Simulation summary

RbLiSe [P4/nmm] | DFT-PBEsol | elastic stiffness constant C33 35.42 GPa | elastic stiffness constant C44 11.39 GPa | Poisson's ratio (Hill) 0.250 | longitudinal acoustic velocity (polycrystalline average) 3.430 km/s | isotropic aggregate V_S 1.980 km/s | Θ_D (elastic) 221.1 K
Sr4CaO5 [I4/m] | rigid-ion Morse (force field) | Hill-averaged shear modulus G_H 44.96 GPa | aggregate Young's modulus Y (VRH) 114.1 GPa | elastic stiffness constant C11 167.6 GPa | elastic stiffness constant C12 48.16 GPa | elastic stiffness constant C13 31.17 GPa | elastic stiffness constant C33 182.4 GPa
HgB2C8P8 [P-3m1] | r²SCAN+D3(BJ) (remark: without LO-TO splitting) | highest-frequency Γ mode without LO–TO splitting 1451 cm⁻¹
MgPb2SnS4 [P2/m] | SCAN+rVV10 | average volume per atom 23.5 A^3/atom
Sr2Ni2Ru2Si3Ge [C2], (001) biaxial strain, ε = -1.5% | DFT-PBEsol | lowest zone-centre optic mode frequency (negative when imaginary) 115.3 cm⁻¹
SrMgCu2 [R3m] | DFT-PBEsol (remark: without LO-TO splitting) | highest-frequency Γ mode without LO–TO splitting 232 cm⁻¹
PtCu2Zn3 [P4/mmm], on the lattice of PtAu2Zn3 | DFT-HSE06 | density of electronic states g(E) within roughly 0.2 eV on either side of the Fermi level 0.206 states/eV per atom
LiPd2Si [Fm-3m] | HISS (remark: without LO-TO splitting) | highest-frequency Γ mode without LO–TO splitting 442 cm⁻¹